[r²SCAN+rVV10] orthorhombic MgMnS2 (Pnnm): volume = 17.3 Å³ per atom